Simulation summary

We ran r²SCAN on CaIrGa (space group Imma) and found that its colour parameter L* is 76, its CIELAB a* is -1, its CIE b* is 5 and its chroma in the CIE L*a*b* colour space is 5.